- orthorhombic BaLaZnTe$_3$ (001) (Pnma): r2SCAN+rVV10 valence band maximum below the vacuum level 3.59 eV